Formula, Symmetry, Case, Method, Result
(110)-oriented Nb5 Ta2 surface, I4/mmm, 6.9 Å thick film, r²SCAN, WF 4.73 eV
2H-barium nickel trioxide, -, "Se on the Ni site, on 1 of 6 sublattice sites", SCAN+rVV10, total spin moment per cell 2 Bohr magnetons; largest on-site spin moment 0.846 Bohr magnetons